DFT results

Q: What does PET-OMat-S (machine-learned potential) give for AuGaBi2 (P3m1)?
A: The bulk modulus K is 37 GPa.

Task: estimate the DFT (PBEsol) result for monoclinic Li2FeO3 (C2/m, no. 12).
Answer: unit cell dimension a 4.864 Å, b 8.413 Å, lattice constant c 4.952 Å, ρ 4.092 g/cc, mean nearest-neighbor separation 1.922 Å and angle between the a and c axes of the conventional cell 109.4 degrees

Task: estimate the PW91 result for orthorhombic NbMo3Se8 (Pmm2, no. 25) ([001] axis strained uniaxially by -1.5%).
Answer: calculated electronic band gap 0.00 eV

Q: What does DFT (PBEsol) give for monoclinic FeIrPtNi (P2/m, no. 10) (remark: not the ground state)?
A: The ρ is 16.00 g/cc, the mean nearest-neighbor separation is 2.606 Å, the unit cell dimension a is 4.476 Å, the b is 2.671 Å, the lattice constant c is 4.624 Å and the angle between the a and c axes of the conventional cell is 109.6 degrees.